Formula & Space group & System & Theory & Remark & Result \\
\hline
monoclinic HfO₂ & - & interstitial Rh atom, total spin moment of 1 μB in the +4 charge state and 0 μB in the +3 charge state & HSE06 & an unsure charge correction; the host also self-traps holes; such barriers missed their lab check, and real ones can be far lower & classical barrier to hole trapping by the defect in charge state +3, from configuration-coordinate curves 0.11 eV; Marcus barrier height for hole trapping at the defect with charge +3 0.11 eV \\
β-Si3N4 & P63/m & interstitial Ir, net spin 1 μB at charge -2 and 0 μB at charge -3, in a metastable form at charge -3 & DD-r²SCAN & one charge is never the lowest (negative U); such barriers missed their lab check, and real ones can be far lower & classical barrier for electron capture at charge state -2 (configuration-coordinate diagram) 0.34 eV; electron capture barrier from Marcus theory (initial charge state -2) 0.44 eV \\
4H-SiC & - & Pt substitutional on Si, h configuration on the Si sublattice, M(q = 0) = 2 μ_B, M(q = -1) = 3 μ_B & HISS & the spin is unsure; from an extrapolated curve; such barriers missed their lab check, and real ones can be far lower & classical barrier to hole trapping by the defect in charge state -1, from configuration-coordinate curves 2.38 eV \\
GaN & - & N antisite on the Ga site, total spin moment of 1 μB in the -1 charge state and 2 μB in the -2 charge state & HSE06 & the spin is unsure; from an extrapolated curve; such barriers missed their lab check, and real ones can be far lower & classical barrier to hole trapping by the defect in charge state -2, from configuration-coordinate curves 1.51 eV \\
Si & - & substitutional Ta atom, total spin moment of 1 μB in the 0 charge state and 2 μB in the -1 charge state & r2SCAN & such barriers missed their lab check, and real ones can be far lower & classical barrier for electron capture at charge state 0 (configuration-coordinate diagram) 0.50 eV; electron capture barrier from Marcus theory (initial charge state 0) 0.47 eV; Marcus barrier height for hole trapping at the defect with charge -1 2.02 eV \\